Calculated properties

compound; symmetry; theory; V/N [Å3/atom]
Sr4Zn4BiAs3F4; I4mm; DFT-HSE06; 20.4